Computed values

MgHf2Zn (P4mm)
functional: DFT-PBEsol
remark: doubtful: two programs disagree under PBEsol
(ρλ)_c: 22.20 10⁻¹⁶ Ω m²

PdNb2S4TeSe (Cm, #8)
functional: r2SCAN+D3(BJ)
D_calc: 5.509 g/cm³
mean nearest-neighbour distance: 2.446 Å
a: 12.53 Å
lattice parameter b: 3.320 Å
c: 10.01 Å
cell angle beta (conventional cell): 114.8 degrees